Computed values

Compound	Functional	Formation enthalpy [eV per atom]
L21 InHfPd2	optB88-vdW	-0.68